{"formula": "monoclinic SrPt₂In₂", "sg": "C2/m", "xc": "MACE-MPA-0 (machine-learned potential)", "remark": "without LO-TO splitting", "highest-frequency Γ mode without LO–TO splitting [cm⁻¹]": 142}
{"formula": "monoclinic FePt₃Ga", "sg": "C2/c", "xc": "PBEsol", "remark": "without LO-TO splitting", "highest-frequency Γ mode without LO–TO splitting [cm⁻¹]": 239}
{"formula": "monoclinic TaPdTe₂", "sg": "P2₁/c", "xc": "rVV10", "remark": "without LO-TO splitting", "highest-frequency Γ mode without LO–TO splitting [cm⁻¹]": 223}
{"formula": "monoclinic ScBi₃Se₆", "sg": "P2₁/m", "xc": "PBEsol", "remark": "without LO-TO splitting", "highest-frequency Γ mode without LO–TO splitting [cm⁻¹]": 215}
{"formula": "tetragonal Ru₄Rh₅", "sg": "I4/mmm", "xc": "PBEsol", "remark": "without LO-TO splitting", "highest-frequency Γ mode without LO–TO splitting [cm⁻¹]": 261}
{"formula": "rhombohedral calcium ruthenium trioxide", "sg": "R3̄c", "xc": "r2SCAN", "remark": "doubtful; without LO-TO splitting", "highest-frequency Γ mode without LO–TO splitting [cm⁻¹]": 656}
{"formula": "trigonal ZnIr₂Sn₂", "sg": "P3̄m1", "xc": "PBEsol", "remark": "without LO-TO splitting", "highest-frequency Γ mode without LO–TO splitting [cm⁻¹]": 194}
{"formula": "monoclinic CdHg₂Zn₂Te₅", "sg": "C2", "xc": "PBEsol", "remark": "without LO-TO splitting", "highest-frequency Γ mode without LO–TO splitting [cm⁻¹]": 177}
{"formula": "monoclinic Pb₄SSeTe₂", "sg": "Cm", "xc": "PBEsol", "remark": "without LO-TO splitting", "highest-frequency Γ mode without LO–TO splitting [cm⁻¹]": 167}
{"formula": "AuAg4", "sg": "I4/mmm", "xc": "PET-OMat-S (machine-learned potential)", "remark": "without LO-TO splitting", "highest-frequency Γ mode without LO–TO splitting [cm⁻¹]": 151}
{"formula": "orthorhombic CaLa₅Au₆", "sg": "Immm", "xc": "PBEsol", "remark": "without LO-TO splitting", "highest-frequency Γ mode without LO–TO splitting [cm⁻¹]": 161}
{"formula": "monoclinic Pd₃Se₄", "sg": "C2/m", "xc": "PET-OMAD-S (machine-learned potential)", "remark": "without LO-TO splitting", "highest-frequency Γ mode without LO–TO splitting [cm⁻¹]": 214}
{"formula": "tetragonal CaCoNiSi₂", "sg": "I4̄m2", "xc": "PBEsol", "remark": "without LO-TO splitting", "highest-frequency Γ mode without LO–TO splitting [cm⁻¹]": 378}
{"formula": "Ti3CoZn2", "sg": "P4/mmm", "xc": "MACE-MPA-0 (machine-learned potential)", "remark": "without LO-TO splitting", "highest-frequency Γ mode without LO–TO splitting [cm⁻¹]": 235}
{"formula": "tetragonal Zr₄TiZn", "sg": "P4/mmm", "xc": "MACE-MPA-0 (machine-learned potential)", "remark": "doubtful: it relaxed to a cell whose proportions differ from the given one's by over 8%; without LO-TO splitting", "highest-frequency Γ mode without LO–TO splitting [cm⁻¹]": 176}
{"formula": "orthorhombic Ta₅Mo", "sg": "Cmmm", "xc": "PBEsol", "remark": "without LO-TO splitting", "highest-frequency Γ mode without LO–TO splitting [cm⁻¹]": 203}
{"formula": "orthorhombic SrCuZn₃", "sg": "Cmcm", "xc": "PBEsol", "remark": "without LO-TO splitting", "highest-frequency Γ mode without LO–TO splitting [cm⁻¹]": 206}
{"formula": "orthorhombic Ti₂Ni₂GeSi", "sg": "Pmc2₁", "xc": "PBEsol", "remark": "without LO-TO splitting", "highest-frequency Γ mode without LO–TO splitting [cm⁻¹]": 429}
{"formula": "cubic Fr₂TlRhF₆", "sg": "Fm3̄m", "xc": "PET-MAD-S 1.6 (machine-learned potential)", "remark": "without LO-TO splitting", "highest-frequency Γ mode without LO–TO splitting [cm⁻¹]": 460}
{"formula": "tetragonal RhPt₂Zn₃", "sg": "P4/mmm", "xc": "BEEF-vdW", "remark": "without LO-TO splitting", "highest-frequency Γ mode without LO–TO splitting [cm⁻¹]": 213}
{"formula": "rhombohedral Mg₄YCu₂", "sg": "R3̄m", "xc": "PBEsol", "remark": "without LO-TO splitting", "highest-frequency Γ mode without LO–TO splitting [cm⁻¹]": 300}
{"formula": "tetragonal Na₂BaSiSe₄", "sg": "I4̄2m", "xc": "PET-OMat-S+D3(BJ) (machine-learned potential)", "remark": "without LO-TO splitting", "highest-frequency Γ mode without LO–TO splitting [cm⁻¹]": 401}
{"formula": "rhombohedral MgCdZn₂Te₄", "sg": "R3m", "xc": "PET-OMat-S (machine-learned potential)", "remark": "without LO-TO splitting", "highest-frequency Γ mode without LO–TO splitting [cm⁻¹]": 263}
{"formula": "monoclinic PdNiSn₄", "sg": "P2₁/c", "xc": "PBEsol", "remark": "without LO-TO splitting", "highest-frequency Γ mode without LO–TO splitting [cm⁻¹]": 234}